Calculated properties

crystal & theory & remark & result \\
\hline
TiPtGe (110) grown on MgTe$_2$O$_5$ (001) & r2SCAN+rVV10 & - & work of separation W$_{sep}$ 2.21 J m⁻²; closest atomic contact across the interface 1.71 Å; interface dipole Δ 0.75 eV \\
Mg$_2$SiO$_4$ (101) grown on PtS$_2$ (0001) & r2SCAN+rVV10 & - & work of separation W$_{sep}$ 0.49 J m⁻²; closest atomic contact across the interface 2.66 Å; interface dipole Δ -0.34 eV \\
Pb (001) on a rock salt-structured NbC (110) substrate & r2SCAN+rVV10 & - & work of separation W$_{sep}$ 2.02 J m⁻²; work of adhesion (capped at twice the metal surface energy) 0.93 J m⁻²; contact angle 0 deg; interlayer distance at the interface 2.17 Å \\
Cmcm TaB(010) on I-42d AgGaSe2(110) & r2SCAN+rVV10 & this method failed a lab check: work of separation & work of separation W$_{sep}$ 2.93 J m⁻² \\
Rh (111) on a FeB-structured TiSi (210) substrate & r2SCAN+rVV10 & this method failed its lab check & work of separation W$_{sep}$ 4.82 J m⁻²; work of adhesion (capped at twice the metal surface energy) 4.82 J m⁻²; contact angle 36 deg \\
Ba$_3$P$_4$ (010) grown on Ge (110) & r2SCAN+rVV10 & - & work of separation W$_{sep}$ 1.12 J m⁻²; closest atomic contact across the interface 2.39 Å; interface dipole Δ -1.79 eV \\
RbO (011) grown on Li$_2$CN$_2$ (100) & r2SCAN+rVV10 & - & work of separation W$_{sep}$ 0.19 J m⁻²; closest atomic contact across the interface 3.07 Å; interface dipole Δ -0.74 eV \\
Th (111) grown on DyH$_2$ (111) & r2SCAN+rVV10 & - & work of separation W$_{sep}$ 1.91 J m⁻²; closest atomic contact across the interface 2.39 Å; work function difference (Th minus DyH$_2$) 0.64 eV \\
P2/c MgWO4(11-1) on P21/c HfO2(11-1) & r2SCAN+rVV10 & - & work of separation W$_{sep}$ 1.61 J m⁻²; closest atomic contact across the interface 1.96 Å; interface dipole Δ -0.24 eV \\
I4/mcm Ta2Ni(101) on I-42d CuInTe2(103) & r2SCAN+rVV10 & this method failed a lab check: work of separation & work of separation W$_{sep}$ 2.55 J m⁻² \\
NbAs$_2$ (001) grown on SrHfO$_3$ (001) & r2SCAN+rVV10 & this method failed a lab check: work of separation & work of separation W$_{sep}$ 1.96 J m⁻² \\
P63mc ZnO(11-20) on P-43m Cu3TaS4(100) & r2SCAN+rVV10 & - & work of separation W$_{sep}$ 0.80 J m⁻²; closest atomic contact across the interface 1.85 Å; interface dipole Δ -0.02 eV \\
Re(0001) on MgTiO3(10−14) (ilmenite structure) & r2SCAN+rVV10 & this method failed a lab check: a work of adhesion's change between two substrates & work of separation W$_{sep}$ 1.42 J m⁻²; work of adhesion (capped at twice the metal surface energy) 1.42 J m⁻²; contact angle 124 deg \\
NiAl (110) grown on Mo$_5$Si$_3$ (110) & r2SCAN+rVV10 & - & work of separation W$_{sep}$ 3.58 J m⁻²; closest atomic contact across the interface 2.33 Å; work function difference (NiAl minus Mo$_5$Si$_3$) 0.32 eV \\
Mo(110) on BeO(10−10) (wurtzite structure) & r2SCAN+rVV10 & this method failed a lab check: a work of adhesion's change between two substrates & work of separation W$_{sep}$ 1.13 J m⁻²; work of adhesion (capped at twice the metal surface energy) 1.13 J m⁻²; contact angle 132 deg \\
K (110) on a rhombohedral perovskite-structured LaAlO$_3$ (11$\bar{2}$0) substrate & r2SCAN+rVV10 & this method failed a lab check: a work of adhesion's change between two substrates & work of separation W$_{sep}$ 0.50 J m⁻²; work of adhesion (capped at twice the metal surface energy) 0.26 J m⁻²; contact angle 0 deg \\
MnPt (110) grown on SiTe$_2$ (10$\bar{1}$0) & r2SCAN+rVV10 & - & work of separation W$_{sep}$ 1.81 J m⁻²; closest atomic contact across the interface 2.39 Å; work function difference (MnPt minus SiTe$_2$) -0.17 eV \\
AlInAs$_2$ (112) [zincblende (110)] grown on CdGeAs$_2$ (110), coincidence cell 3 & r2SCAN+rVV10 & - & ideal work of separation 1.46 J m⁻²; minimum atom–atom separation across the interface 2.43 Å; interface dipole Δ -0.01 eV \\
P63/mcm Ti5Si3(0001) on P-3m1 HfS2(0001) & r2SCAN+rVV10 & this method failed a lab check: work of separation & work of separation W$_{sep}$ 1.81 J m⁻² \\
I4/m Nb5Te4(100) on Ia-3 Lu2O3(110) & r2SCAN+rVV10 & this method failed a lab check: work of separation & work of separation W$_{sep}$ 0.48 J m⁻² \\
Yb$_3$Si$_5$ (10$\bar{1}$0) grown on rhombohedral Al$_2$O$_3$ (0001) & r2SCAN+rVV10 & this method failed a lab check: work of separation & work of separation W$_{sep}$ 1.45 J m⁻² \\
Pnma GeSe(100) on C2/c SrAl4O7(100) & r2SCAN+rVV10 & - & work of separation W$_{sep}$ 0.53 J m⁻²; closest atomic contact across the interface 1.86 Å; interface dipole Δ 1.87 eV \\
P-3m1 Sc2C(01-11) on R-3m KLaTe2(01-12) & r2SCAN+rVV10 & this method failed a lab check: work of separation & work of separation W$_{sep}$ 0.94 J m⁻² \\
ZnGeO$_3$ (0001) grown on cubic CuI (111)A & r2SCAN+rVV10 & - & work of separation W$_{sep}$ 0.62 J m⁻²; closest atomic contact across the interface 2.13 Å; interface dipole Δ -0.56 eV \\